Calculated properties

Nb3Ru intermetallic (#223) by r²SCAN => a 5.141 Å
Ca2Ir4Ga3Sn (P-4m2), neutral Ir vacancy (site 1 of 3), 30-atom cell by GGA-PBEsol => average DOS within approximately ±0.4 eV of the Fermi level 0.432 states/eV per atom
gallium aluminum arsenide (Ga3Al4As7) (#119), mercury substitutional on gallium (site 1 of 2), 1 in 6 by r²SCAN => substitution energy 1.84 eV
Co2Ag (P-3m1) by GGA-PBEsol => net magnetic moment μ 1.09 μ_B/atom